Crystal	System	Functional	Remark	Result
one C atom in Ir(111) (substitutional site, top surface layer)	optimized geometry has C off its nominal site	RPBE on rescaled rev-vdW-DF2 geometries	the same calculation in rev-vdW-DF2 missed its lab check on pure metals; metastable, as the impurity lies lower away from the site	ΔE for host + CH4(g) → host with C in place of one Ir + 2 H2(g) + Ir(s) 3.98 eV; E_segr from a like site at 4.4 Å depth to this site (negative if exothermic) -0.64 eV
one indium atom incorporated on the silicon sublattice in the outermost plane of the silicon-terminated (110) face of Mo3Si	-	RPBE on rescaled rev-vdW-DF2 geometries	the same calculation in rev-vdW-DF2 missed its lab check on pure metals	substitution energy of In for Si (In referenced to gas-phase InH3 minus 3/2 H2, Si to solid Si) -0.89 eV; E_segr from a like site at 3.2 Å depth to this site (negative if exothermic) -1.37 eV
substitutional Cl at the Ta site 4.2 Å below the Si-terminated TaSi2(10-12) surface	optimized geometry has Cl off its nominal site	RPBE on rescaled rev-vdW-DF2 geometries	the same calculation in rev-vdW-DF2 missed its lab check on pure metals	ΔE for host + HCl(g) → host with Cl replacing one Ta + ½ H2(g) + Ta(s) 6.03 eV
W(100) with one W atom 1.5 Å below the surface replaced by O	optimized geometry has O off its nominal site	RPBE on rescaled rev-vdW-DF2 geometries	the same calculation in rev-vdW-DF2 missed its lab check on pure metals; metastable, as a structure with a displaced host atom lies over 1 eV lower	E_sub (O from H2O(g) − H2(g), W to W(s)) 1.10 eV; E_segr from a like site at 4.6 Å depth to this site (negative if exothermic) -2.69 eV
Cl in place of one Si atom in the top plane of the Mo/Si-terminated tetragonal MoSi2(110) surface	optimized geometry has Cl off its nominal site	RPBE on rescaled rev-vdW-DF2 geometries	the same calculation in rev-vdW-DF2 missed its lab check on pure metals	ΔE for host + HCl(g) → host with Cl replacing one Si + ½ H2(g) + Si(s) 0.08 eV; E_segr from a like site at 4.5 Å depth to this site (negative if exothermic) -4.44 eV
one As-for-Si substitution 3.1 Å deep in C54-type TiSi2(111) with Si termination	a < b < c setting	RPBE on rescaled rev-vdW-DF2 geometries	the same calculation in rev-vdW-DF2 missed its lab check on pure metals; the clean surface is partly reconstructed	substitution energy of As for Si (As referenced to gas-phase AsH3 minus 3/2 H2, Si to solid Si) -0.14 eV; E_segr from a like site at 4.4 Å depth to this site (negative if exothermic) 0.04 eV
W in place of one Si atom 3.1 Å below the Ni-terminated δ-Ni2Si(100) surface	axes b < a < c	BEEF-vdW on rescaled rev-vdW-DF2 geometries	the same calculation in rev-vdW-DF2 missed its lab check on pure metals; the clean slab may be magnetic	substitutional energy of W at the Si site (μ_W and μ_Si from the pure solids) 2.82 eV
substitutional P at the Zr site 4.3 Å below the Si-terminated ZrSi2(021) surface	axes c < a < b, P relaxes off the site	r2SCAN+rVV10 on rescaled rev-vdW-DF2 geometries	the same calculation in rev-vdW-DF2 missed its lab check on pure metals	substitution energy of P for Zr (P referenced to gas-phase PH3 minus 3/2 H2, Zr to solid Zr) 4.44 eV
stepped Rh(211) slab with one O-for-Rh substitution in its topmost atomic plane	optimized geometry has O off its nominal site	RPBE on rescaled rev-vdW-DF2 geometries	the same calculation in rev-vdW-DF2 missed its lab check on pure metals	E_sub (O from H2O(g) − H2(g), Rh to Rh(s)) 0.78 eV; E_segr from a like site at 4.5 Å depth to this site (negative if exothermic) -3.08 eV
Ni/Si-terminated NiSi(111) with one Ni atom 0.5 Å below the surface replaced by Mo	cell edges b₀ < a₀ < c₀	BEEF-vdW on rescaled rev-vdW-DF2 geometries	the same calculation in rev-vdW-DF2 missed its lab check on pure metals	formation energy of substitutional Mo on the Ni site, referenced to solid Mo and ferromagnetic solid Ni 1.58 eV; E_segr from a like site at 4.0 Å depth to this site (negative if exothermic) 0.28 eV
substitutional S on one Si site 5.1 Å below the Si-terminated PtSi(011) surface	cell edges b₀ < a₀ < c₀	r2SCAN+rVV10 on rescaled rev-vdW-DF2 geometries	the same calculation in rev-vdW-DF2 missed its lab check on pure metals	E_sub (S from H2S(g) − H2(g), Si to Si(s)) 2.04 eV
Cu in place of one Ru atom 4.2 Å below the Ru(0001) surface	-	rev-vdW-DF2	this method missed its lab check on pure metals	substitutional energy of Cu at the Ru site (μ_Cu and μ_Ru from the pure solids) 0.83 eV